| Formula | Functional | Interfacial energy γ [J/m2] |
|---|---|---|
| CoSi2 on Cd2SeTe(110) | r²SCAN | 1.52 |
| Si (100) with a RhAs overlayer | r²SCAN | 0.11 |
| Si (100) with a TiSi overlayer, with interfacial Sb | r²SCAN | 1.58 |
| AlGaN$_2$ (0001) with a VB$_2$ overlayer | r²SCAN | 2.24 |
| CuS2 on AlP(110) | r²SCAN | -1.21 |
| InP (110) with a NiSi overlayer | r²SCAN | 0.96 |
| c-BN (001) with a Ta$_5$As$_4$ overlayer | r²SCAN | 4.16 |
| SiGe (100) with a RhSi overlayer | r²SCAN | 1.19 |
| InP (100) with a ZrNi overlayer | r²SCAN | -0.71 |
| Cd$_2$SeTe (110) with a PtGe$_2$ overlayer | r²SCAN | 0.83 |
| Si (100) with a Hf$_3$Rh$_5$ overlayer | r²SCAN | 0.31 |
| GaSb (100) with a NiGe overlayer | r²SCAN | 0.85 |
| ZnO (000$\bar{1}$) with a Ni$_3$Sb overlayer | r²SCAN | 1.18 |
| InAlAs$_2$ (001) with an IrO$_2$ overlayer | r²SCAN | -3.75 |
| Si (100) with a TiGe$_2$ overlayer | r²SCAN | 1.01 |
| GaAs (110) with a TiNi$_3$ overlayer | r²SCAN | 1.09 |
| PdGe on 4H-SiC(000-1) | r²SCAN | 1.52 |
| ScP on ZnO(10-10) | r²SCAN | -0.79 |
| β-Ga$_2$O$_3$ (100) with a ZrNi$_2$Ga overlayer | r²SCAN | -0.82 |
| AlGaN$_2$ (10$\bar{1}$0) with a WP$_2$ overlayer | r²SCAN | 1.69 |
| BP (001) with a Pt$_2$Si overlayer | r²SCAN | 1.37 |
| AlGaN$_2$ (000$\bar{1}$) with an Y$_2$C overlayer | r²SCAN | -0.11 |
| α-FeSi2 on BP(001) | r²SCAN | 2.41 |
| AlAs (001) with a PtPb$_4$ overlayer | r²SCAN | 0.77 |